EV93 predicts that SnNiLuLi [F-43m, no. 216] has a calculated E_g^dir of 0.888 eV.
LDA gives BiCuO2 [P21/m, no. 11] (-0.75% equibiaxial strain in (001)) a calculated energy gap of 0.84 eV.
PET-OMat-S (machine-learned potential) predicts that BaB6 [Pm-3m, no. 221] has an incompressibility of 127 GPa.
r²SCAN gives MoWSi3C5 [R3m, no. 160] (-1.5% equibiaxial strain in (0001)) an a-axis length of 3.052 angstrom, a unit-cell parameter c of 41.34 angstrom, a density of 6.337 g/cc, an average nearest-neighbour interatomic distance of 1.904 angstrom, a shortest Mo–X distance (X in the first shell) of 2.006 angstrom and a largest Mo–ligand distance in the first coordination shell of 2.116 angstrom.
r²SCAN gives Mg5HgS4Se2 [P3m1] (-4.5% biaxial strain in the (11-20) plane) a direction-averaged hole mass m_h (harmonic mean) of 0.581 m_0, an optical transition energy (median) of 6.845 eV, an E_strain of 20.63 meV/atom and a direction-averaged in-plane stress σ_ip (positive for tension) of -2.646 GPa.
PBEsol predicts that AlAg2Ti [P4/mmm, no. 123] (remark: without LO-TO splitting) has a highest-frequency Γ mode without LO–TO splitting of 246 cm-1.
HSE06 gives SnAuAs [C2, no. 5] a calculated energy gap of 0.24 eV.
MACE-MPA-0 (machine-learned potential) predicts that Pt4Cr [P-1, no. 2] (-3.6% equibiaxial strain in (100)) has a mean atomic volume of 14.7 Å³/atom.
HSE06+BSE predicts that wolframite-type NiMoO4 [P2/c] (at 20 GPa) has a binding energy E_b of the lowest-energy direct exciton of 1.117 eV.
PET-OMat-S (machine-learned potential) gives MnIr3Al2 [P-3m1] a lowest q = 0 optical phonon frequency ν_opt (minus sign if imaginary) of 130.0 cm-1.
r²SCAN gives Nb2Pb3O8 [R-3m, no. 166] an average electron effective mass of 1.65 m_0.
LAK gives GaAlHf6N [F-43m, no. 216] a calculated energy gap of 0.00 eV.
PBEsol gives FeTi5 [C2/m, no. 12] an average DOS within approximately ±0.2 eV of the Fermi level of 1.338 states/eV per atom.
PBEsol gives MnPt2Fe [Pmmm, no. 47] (remark: not the ground state) a calculated energy gap of 0.00 eV.
r²SCAN predicts that Ca8Ni3Pt [Pm] has a density of 3.263 g/cc, an average nearest-neighbour interatomic distance of 2.747 angstrom, an a-axis length of 5.969 angstrom, a b-axis lattice constant of 4.047 angstrom, a unit-cell parameter c of 14.57 angstrom and a β (conventional cell) of 90.05 deg.
HSE06 gives AlZnAgSe3 [Cm, no. 8] (Cm-type order, 57% pairs of dissimilar atoms) a calculated energy gap of 1.56 eV.
PET-OMat-S (machine-learned potential) predicts that SnSi7C2 [Imm2, no. 44] has an incompressibility of 96 GPa.
MACE-MPA-0 (machine-learned potential) predicts that K2CsAsO4 [I-42m, no. 121] has a Voigt–Reuss–Hill shear modulus of 9.78 GPa, a Hill-averaged Young's modulus of 26.55 GPa, an elastic stiffness coefficient c11 of 60.45 GPa, an elastic stiffness coefficient c12 of 16.48 GPa, an elastic stiffness coefficient c13 of 26.92 GPa and an elastic stiffness coefficient c33 of 30.82 GPa.
PET-OMAD-S (machine-learned potential) predicts that SnPb2Mg2Se5 [I4/mmm, no. 139] (under an applied pressure of 2 GPa) has a mean atomic volume of 24.2 Å³/atom.
MS0 gives C6H10Cl4N4Pt [P-1, no. 2] (under an applied pressure of 1 GPa) an average electron effective mass of 2.51 m_0.
r²SCAN predicts that SnPb3S4 [Cmmm, no. 65] (lattice fixed to that of Pb3SnSe4) has a θ_D from elastic constants of 220.3 K.
r²SCAN predicts that Cd2Pt3Fe [P4/mmm, no. 123] has an average DOS within approximately ±0.2 eV of the Fermi level of 0.344 states/eV per atom, a spin polarization P close to the Fermi level of -34.65 % and a max. atomic spin moment m_s of 3.432 μB.
HISS gives ZnMgCo4Sc2 [Amm2, no. 38] a mean atomic volume of 13.3 Å³/atom.
PBEsol+U+SOC gives Al3CuP2Se2 [P-4m2, no. 115] a direction-averaged hole mass m_h (harmonic mean) of 0.394 m_0, a Voigt–Reuss–Hill shear modulus of 35.42 GPa, a Hill-averaged Young's modulus of 92.23 GPa, an elastic stiffness coefficient c11 of 136.3 GPa and an elastic stiffness coefficient c12 of 36.97 GPa.